B3LYP-D4/C-PCM with no outer waters gives Ga(C6H8N3O2)(H2O)3²⁺ (aq) (octahedral, singlet, ligand bound by 1 amine N, 1 carboxyl O and 1 ring N, protonated at ring N; ligand, in any protonation state: L-histidinate) a Ga–O(carboxyl) bond length of 1.972 Å, a bond length d(Ga–N) to the ligand's ring donor atom of 2.011 Å, a gallium–amine nitrogen bond length of 2.045 Å, a shortest Ga–OH2 bond length of 2.028 Å and a maximum Ga–O distance to coordinated water of 2.065 Å.